{"compound": "IrPtZn6", "space_group": "Fmmm", "method": "r²SCAN", "bare conduction-electron plasma energy Ep [eV]": 6.28, "minimum Drude plasma frequency over polarization directions [eV]": 5.24, "energy of the lowest-lying plasmon [eV]": 14.75, "negative of the ratio of the real to the imaginary part of the permittivity at 633 nm": 0.71, "solar-weighted absorptance of an optically thick sample [%]": 31, "visible light transmission (VLT) through a 10 nm film [%]": 28}
{"compound": "Zr5Pb3O", "space_group": "P63/mcm", "method": "r²SCAN", "plasma frequency [eV]": 2.74, "rms electron group velocity at EF [×10⁵ m/s]": 3.01, "ρ0λ product [×10⁻¹⁶ Ω m²]": 23.2, "plasma frequency along the direction where it is lowest [eV]": 1.87, "maximum Drude plasma frequency [eV]": 3.94, "product of bulk resistivity and mean free path (ρ0λ) along the optimal axis [×10⁻¹⁶ Ω m²]": 13.4}
{"compound": "Ba2SrSbN", "space_group": "P4/mmm", "method": "r²SCAN+rVV10", "interband ε2 at 0.5 eV": 0.76, "interband ε2 at 0.75 eV": 0.63, "interband ε2 at 1 eV": 1.6, "interband ε2 at 1.25 eV": 2.6, "interband ε2 at 1.5 eV": 3.8, "interband ε2 at 2 eV": 5.1}
{"compound": "Hf6CuSn2", "space_group": "P-62m", "method": "r²SCAN", "L* value": 77, "CIE a*": -2, "color parameter b*": 5, "CIE 1976 a,b chroma": 5}
{"compound": "tetragonal GeP", "method": "r²SCAN", "remark": "metallic, and in good metals electrons carry most of the heat", "electron thermal conductivity ke at 300 K (WF law) [W/mK]": 110, "B/G": 1.46, "longitudinal sound velocity [km s⁻¹]": 5.83, "transverse sound velocity [km s⁻¹]": 3.49, "average elastic wave velocity vm [km s⁻¹]": 3.86, "Debye temperature (ΘD) [K]": 439, "minimum lattice thermal conductivity [W/mK]": 1.0}
{"compound": "Ca3As2", "space_group": "R-3c", "method": "r²SCAN+rVV10", "ΔE(VB1–VB2) [eV]": 0.02}
{"compound": "Sr3Pd4Sn4", "space_group": "C2/m", "method": "r²SCAN", "density of states at the Fermi energy including spin-orbit interaction [per eV per atom]": 0.46}
{"compound": "Ba3Al2Ge4", "space_group": "C2/m", "method": "r²SCAN", "mean imaginary part of the interband dielectric function from 800 to 2500 nm": 9.3}
{"compound": "Sr2CrO3Cl", "space_group": "P4/nmm", "method": "r²SCAN+U", "largest on-site spin moment (sphere-integrated) [μB]": 2.28}
{"compound": "BaSrNi2As4", "space_group": "Amm2", "method": "HSE", "calculated VBM–CBM gap [eV]": 0.0}
{"compound": "BaSr2Al2", "space_group": "Cmc21", "method": "r²SCAN+rVV10", "11 component of the elastic stiffness tensor in Voigt notation [GPa]": 50.6, "12 component of the elastic stiffness tensor in Voigt notation [GPa]": 11.0, "13 component of the elastic stiffness tensor in Voigt notation [GPa]": 12.6, "22 component of the elastic stiffness tensor in Voigt notation [GPa]": 35.1, "23 component of the elastic stiffness tensor in Voigt notation [GPa]": 11.0, "33 component of the elastic stiffness tensor in Voigt notation [GPa]": 26.3}
{"compound": "NaNF", "space_group": "P21/c", "method": "r²SCAN", "dNN(N–N) [Å]": 1.09, "minimum Na–F interatomic distance [Å]": 2.27}
{"compound": "Mg8Rh2Au", "space_group": "C2/m", "method": "r²SCAN", "bandwidth of hyperbolic dispersion [eV]": 0.00, "mean imaginary part of the interband dielectric function from 800 to 2500 nm": 40}
{"compound": "Zr2Pt2InSb", "space_group": "I-42d", "method": "r²SCAN", "formation energy relative to the convex hull [meV/atom]": 0.0, "E_coh [eV per atom]": 5.73, "volumetric mass density [g/cm3]": 10.34, "energy of formation including the spin-orbit interaction [eV per atom]": -1.106}
{"compound": "HgGe2I4", "space_group": "R-3m", "method": "r²SCAN+rVV10", "electron effective mass mn* (density of states) [m0]": 0.38, "conduction band effective density of states Nc at 300 K [per cm³]": 5.8e+18, "E_CB2 − E_CB1 [eV]": 0.05, "hole effective mass mh* [m0]": 1.2, "hole density-of-states effective mass [m0]": 2.3, "effective density of states for holes at T = 300 K [per cm³]": 8.9e+19}
{"compound": "Rb2NaRhF6", "space_group": "Fm-3m", "method": "HSE", "calculated VBM–CBM gap [eV]": 4.5}
{"compound": "CsNa2AuO2", "space_group": "Pnnm", "method": "r²SCAN", "minimum Au–O interatomic distance [Å]": 2.01, "minimum Na–O interatomic distance [Å]": 2.26, "minimum Cs–O interatomic distance [Å]": 3.20}
{"compound": "Dy3NS3", "space_group": "Pnma", "method": "r²SCAN", "formation enthalpy [eV per atom]": -2.3}
{"compound": "RbK2Tl3I6", "space_group": "C2/m", "method": "r²SCAN+rVV10", "minimum Tl–I interatomic distance [Å]": 3.46, "minimum K–I interatomic distance [Å]": 3.49, "minimum Rb–I interatomic distance [Å]": 3.57}
{"compound": "Ca3InP3", "space_group": "Pnma", "method": "r²SCAN", "n(In 5s) per atom summed over filled states": 1.0, "band center ε_5s − E_VBM of occupied In states [eV]": -6.63, "n(In 5p) per atom summed over filled states": 2.0, "n(P 3p) per atom summed over filled states": 4.6, "band center ε_3p − E_VBM of occupied P states [eV]": -1.78}
{"compound": "Li2CeFeH8", "space_group": "P2/m", "method": "r²SCAN", "cerium 5d density of states at the Fermi energy per eV per cerium atom": 0.042, "cerium 4f density of states at the Fermi energy per eV per cerium atom": 1.64, "iron 3d density of states at the Fermi energy per eV per iron atom": 0.22, "hydrogen 1s density of states at the Fermi energy per eV per hydrogen atom": 0.002}
{"compound": "Er5CoSb2", "space_group": "Pnma", "method": "r²SCAN+rVV10", "g(EF) [per eV per atom]": 0.57}
{"compound": "LiNiPt2O6", "space_group": "C2/m", "method": "r²SCAN+U", "net magnetic moment μ [Bohr magnetons per atom]": 0.0}
{"compound": "Cu3SiSe4", "space_group": "I-42m", "method": "r²SCAN", "remark": "metallic, and in good metals electrons carry most of the heat", "electron thermal conductivity ke at 300 K (WF law) [W/mK]": 17, "B/G": 2.80, "longitudinal sound velocity [km s⁻¹]": 4.52, "transverse sound velocity [km s⁻¹]": 2.22, "average elastic wave velocity vm [km s⁻¹]": 2.50, "Debye temperature (ΘD) [K]": 272, "minimum lattice thermal conductivity [W/mK]": 0.67}
{"compound": "Pu5Si3", "space_group": "I4/mcm", "method": "r²SCAN", "C_abs/V of a small sphere in water (400–700 nm) [μm²/μm³]": 13, "C_abs/V of a small sphere in water (700–1350 nm) [μm²/μm³]": 4.3}
{"compound": "CuMnGaS4", "space_group": "P4122", "method": "r²SCAN", "bulk elastic modulus [GPa]": 92}
{"compound": "Na4CeDy3S8", "space_group": "R-3m", "method": "HSE", "remark": "4f levels left out", "calculated VBM–CBM gap [eV]": 2.8}
{"compound": "Ni7Ir2Cu2", "space_group": "P-1", "method": "r²SCAN", "average net Bader charge per Ni atom [e]": 0.10, "average net Bader charge per Ir atom [e]": -0.49, "average net Bader charge per Cu atom [e]": 0.14}
{"compound": "C13H16F3NO", "space_group": "P-1", "method": "r²SCAN+rVV10", "electron effective mass mn* (density of states) [m0]": 5.0, "conduction band effective density of states Nc at 300 K [per cm³]": 2.8e+20, "E_CB2 − E_CB1 [eV]": 0.09, "hole effective mass mh* [m0]": 26, "hole density-of-states effective mass [m0]": 11, "effective density of states for holes at T = 300 K [per cm³]": 9.6e+20}
{"compound": "Ba6Si2I3Br", "space_group": "C2/m", "method": "r²SCAN+rVV10", "barium 5d density of states at the Fermi energy per eV per barium atom": 0.15, "silicon 3p density of states at the Fermi energy per eV per silicon atom": 0.43, "iodine 5p density of states at the Fermi energy per eV per iodine atom": 0.005, "bromine 4p density of states at the Fermi energy per eV per bromine atom": 0.001}
{"compound": "V3CrFe2", "space_group": "P4/mmm", "method": "r²SCAN", "average net Bader charge per V atom [e]": 0.67, "average net Bader charge per Cr atom [e]": -0.39, "average net Bader charge per Fe atom [e]": -0.82}
{"compound": "LaIn(PO4)2", "space_group": "P-3", "method": "r²SCAN", "11 component of the elastic stiffness tensor in Voigt notation [GPa]": 85.4, "12 component of the elastic stiffness tensor in Voigt notation [GPa]": -1.1, "13 component of the elastic stiffness tensor in Voigt notation [GPa]": 54.6, "33 component of the elastic stiffness tensor in Voigt notation [GPa]": 185, "44 component of the elastic stiffness tensor in Voigt notation [GPa]": 55.8, "14 component of the elastic stiffness tensor in Voigt notation [GPa]": 17.2}